Computed values

diffusion of titanium in bulk rhodium was studied in r²SCAN (remark: this method missed its lab check), where its substitutional titanium energy relative to the most stable titanium state there equals 0.00 eV and its E(Ti_Rh + V_Rh pair) − E(most stable Ti state there) equals 1.72 eV.